Computed values

(101)-oriented alpha-cristobalite SiO₂ with a silanol number of 4.9 OH/nm2 (all single silanols), reaction O-SiF3* + H2O → O-SiF2(OH)* + HF (co-reactant's ligand exchange; following O-H* + SiF4 → O-SiF3* + HF; the grafted Si is bonded to one O of the surface), lateral cell size 1.63 nm² / r2SCAN+rVV10 (remark: this method missed its lab check on barriers; a higher saddle may lie on the way) / reaction barrier with respect to the adsorbed initial state: 0.75 eV / transition-state energy relative to the separated reactants: 0.00 eV / Ea,rev (from adsorbed products): 0.58 eV / overall barrier for reaction and desorption, taken as the largest uphill energy difference from any earlier to any later state: 0.90 eV